| Crystal | Symmetry | Theory | Remark | Energy of mixing from CaPdO3 and SrPdO3 in the Cmcm structure [meV/atom] |
|---|---|---|---|---|
| SrCaPd2O6 | Amm2 | HSE06 | doubtful: it includes the strain energy of another functional's geometry | 6.833 |